{"formula": "MoSSe₃W", "sg": "Cm", "case": "under biaxial strain of -0.8% in the (100) plane", "xc": "GFN1-xTB (tight binding)", "hole effective mass (harmonic mean over directions) [m_0]": 1.433}